## Cs3RbLi2P2 (Pm)
DD-r²SCANH results
calculated energy band gap: 2.19 eV

## Y4LaAl5 (P4/mmm)
AM05 results
remark: doubtful: it includes the strain energy of another functional's geometry
heat of formation: -0.40 eV/atom